Simulation summary

At the DFT-PBEsol level, CoPt8 [#139] (at 5 GPa) shows a DOS spin polarization near E_F of -33.38 % and a highest spin magnetic moment among all atomic sites of 2.092 μ_B.

At the DFT-r2SCAN level, Ag4Ni [#12] (remark: doubtful) shows a DOS spin polarization near E_F of -46.86 %, a maximum zone-centre vibrational frequency of the computational cell of 223.0 cm-1 and a highest spin magnetic moment among all atomic sites of 0.573 μ_B.

At the DFT-r2SCAN level, Sc4TiNbIn6 [#139] shows a DOS spin polarization near E_F of 29.11 % and a highest spin magnetic moment among all atomic sites of 0.499 μ_B.

According to rSCAN, VCr [#221] (on the lattice of VMo) (remark: doubtful) has a DOS spin polarization near E_F of -77.55 % and a highest spin magnetic moment among all atomic sites of 2.240 μ_B.

According to DFT-r2SCAN, LaCo3Cu2 [#191] has a DOS spin polarization near E_F of -44.57 % and a highest spin magnetic moment among all atomic sites of 1.669 μ_B.

According to DFT-PBEsol, Eu2Bi3 [#71] has a DOS spin polarization near E_F of 84.04 %, a modulus of rigidity (Hill average) of 23.57 GPa, an E_Hill of 59.87 GPa, a highest spin magnetic moment among all atomic sites of 6.798 μ_B, a ν_VRH of 0.270 and a longitudinal sound speed in the polycrystalline material of 2.777 km s⁻¹.

According to DFT-HSE06, Ti4N [Pm-3m] (on the lattice of Zr4N) has a DOS spin polarization near E_F of -9.66 % and a highest spin magnetic moment among all atomic sites of 1.578 μ_B.

According to r²SCAN+D3(BJ), VInO2 [#166] has a DOS spin polarization near E_F of 77.38 % and a highest spin magnetic moment among all atomic sites of 1.554 μ_B.

According to DFT-HSE06, HfVNi2Ge4 [P4mm] has a DOS spin polarization near E_F of 14.91 % and a highest spin magnetic moment among all atomic sites of 1.907 μ_B.

At the DFT-HSE06 level, half-Heusler CoNbSb [#216] (on the lattice of CoZnSb) shows a DOS spin polarization near E_F of 97.40 % and a highest spin magnetic moment among all atomic sites of 0.873 μ_B.

At the r²SCAN+rVV10 level, Rb2PdCuF6 [#225] shows a DOS spin polarization near E_F of 99.88 % and a highest spin magnetic moment among all atomic sites of 1.286 μ_B.

At the DFT-PBEsol level, EuInAlGe2 [#156] shows a DOS spin polarization near E_F of 80.16 % and a highest spin magnetic moment among all atomic sites of 6.756 μ_B.